Simulation summary

With PBEsol, we obtain for the band of the Si-O stretch of OH bonded to Hf and Si (one mode per cell) at the reacting site after the step O-H* + O-Hf(OH)3* → (O)2Hf(OH)2* + H2O (earlier: HfCl4 binds at O-H and loses Cl as HCl, then H2O replaces the grafted group's Cl with OH, releasing HCl (three times)) on amorphous SiO2 with a surface OH density of 4.1 nm⁻² (cell area 1.5 nm²) (remark: not checked against measurements; one small patch, and a learned potential made the glass; the product may have lower forms) an IR intensity per cell with the field normal to the surface of 12 km/mol.